* CuGaHg2S4 (I-4, no. 82), Ag substituting for Hg (site 2 of 2), with 25% silver: DFT (LDA) calculated gap between filled and empty levels 0.000 eV
* Fe4Ni3Pt (I4/mmm, no. 139): MACE-MPA-0 (machine-learned potential) bulk modulus 187 GPa
* Ca4NSn2 (001) surface (I41/amd, no. 141), 14.3 Å thick film: DFT (LDA) work function 3.52 eV
* Al4CoCu2 (R-3m, no. 166): DFT-PBEsol transverse speed of sound in a polycrystal 3.415 km/s, elastic Debye temperature 478.8 K
* PtTi3 (Pm-3n, no. 223), Zn substituting for Pt, 1 out of 8: DFT-HSE06 substitution energy 2.30 eV
* Pt3Al (P4/mbm), Ag substituting for Pt (site 2 of 3), 1 in 24: DFT-PBEsol substitution energy 0.63 eV
* Fe7Pt (Im-3m, no. 229): DFT-PBEsol density of states within about 0.4 eV of the Fermi level 0.793 states/eV per atom, spin polarisation near the Fermi level -9.45 %, largest spin moment on one atom 2.666 μB
* Br6Rb2Re (111) surface (Fm-3m, no. 225), 12.1 Å thick film: DFT-r2SCAN (remark: not the ground state) surface energy 0.08 J/m²
* CoFeGaNb (F-43m, no. 216): GAM density of states within about 0.4 eV of the Fermi level 0.706 states/eV per atom, spin polarisation near the Fermi level 36.81 %, largest spin moment on one atom 0.680 μB
* Ag2AlTi, (110) thin film, thickness ~8 Å, Ta replacing the outermost Ti atoms: DFT-r2SCAN density of states within about 0.2 eV of the Fermi level 0.717 states/eV per atom
* Ag2CdP2S6, neutral P on the Ag site in a sheet, 33-atom cell, μ_i = μ_i(pure element): PET-OMat-S (machine-learned potential) formation energy 2.10 eV
* Y4IrAg3 (P4/mmm), (110) surface, 12.4 Å film: MVS calculated band gap 0.00 eV